Compound & Symmetry & Case & Functional & Result \\
\hline
CdZnTe2 & I-42d & (102) surface & r2SCAN+rVV10 & surface energy γ 0.40 J/m^2 \\
hexagonal TaBeB & P6_3/mmc, hexagonal & - & DFT (r2SCAN) & theoretical density 11.26 g/cm3; energy relative to competing phases 18 meV atom⁻¹; atomization energy per atom 6.69 eV atom⁻¹; electronic DOS g(EF) 0.08 per eV per atom \\
trigonal TlCu2Se2 & P-3m1, trigonal & - & r2SCAN+rVV10 & computed bandgap energy 0.00 eV \\
monoclinic InSbTe3 & P2_1/m, monoclinic & - & r2SCAN+rVV10 & theoretical density 6.39 g/cm3; atomization energy per atom 2.85 eV atom⁻¹; electronic DOS g(EF) 0.042 per eV per atom \\
rhombohedral Na2Fe2Al2Mo3O16 & R3m, rhombohedral & - & r2SCAN+U & volume 13.0 Å³/atom \\
triclinic AgZn2InSe3S & P1, triclinic & light: sun, lifetime: 1, gap: HSE06, bands: semilocal & a photovoltaic cell's simulation (drift-diffusion, with HSE06's gap and AMSET on r2SCAN's bands) & η_cell under solar irradiation 18.3 %; open-circuit photovoltage under sunlight 0.87 V; short-circuit responsivity under the solar spectrum 265 mA/W; J–V curve fill factor under solar irradiation 79 % \\
Au3SbS3 & R3c & - & r2SCAN+rVV10 & volume 22.0 Å³/atom \\
monoclinic Ge2TaO6 & Pc, monoclinic & - & DFT (r2SCAN) & computed direct gap Eg^dir 1.11 eV \\
Fe5PdGa6 & Immm & no spin & DFT (r2SCAN) & volume 12.1 Å³/atom \\
monoclinic Ag3ScGeO5 & P2/c, monoclinic & - & DFT (r2SCAN) & heat of formation -1.55 eV atom⁻¹ \\
orthorhombic Li5CuO3 & Cccm, orthorhombic & - & DFT (r2SCAN) & magnetic moment per atom 0.00 μ_B/atom \\
monoclinic Ir3BSb & P2_1/m, monoclinic & - & r2SCAN+rVV10 & heat of formation 0.07 eV atom⁻¹ \\
InGa(BO3)2 & R-3 & - & DFT (r2SCAN) & modulus of elasticity in shear 94 GPa; tensile modulus 243 GPa \\
triclinic CaCeEuYBi2Au2O12 & P1, triclinic & - & DFT (r2SCAN) & modulus of elasticity in shear 38.2 GPa; tensile modulus 102 GPa \\
orthorhombic BaZrSe3 (barium zirconium selenide) & Pnma, orthorhombic & - & r2SCANh & heat of formation -1.98 eV atom⁻¹ \\
hexagonal CdPo (cadmium polonide) & P6_3mc, hexagonal & (10-10) facet & DFT (r2SCAN) & valence band maximum below the vacuum level 5.11 eV \\
NaSr11Ti8V4N24 & Cm & - & DFT (r2SCAN) & computed bandgap energy 0.00 eV \\
orthorhombic GeMo2N4 & Amm2, orthorhombic & - & DFT (r2SCAN) & magnetic moment per atom 0.00 μ_B/atom \\
triclinic LaNi2NO5 & P1, triclinic & - & r2SCAN+U & heat of formation -1.68 eV atom⁻¹ \\
InTiWN2 & P3m1 & no spin & DFT (r2SCAN) & volume 12.7 Å³/atom \\
Ti2Se5 & P-1 & - & r2SCAN+rVV10 & heat of formation -1.11 eV atom⁻¹ \\
cubic NbVMn4 & F-43m, cubic & - & DFT (PBEsol) & magnetic moment per atom 0.00 μ_B/atom \\
monoclinic Bi2MnHfS6 & C2/m, monoclinic & - & r2SCAN+rVV10 & magnetic moment per atom 0.00 μ_B/atom \\
monoclinic InSiPS2 & P2, monoclinic & - & r2SCAN+rVV10 & magnetic moment per atom 0.00 μ_B/atom \\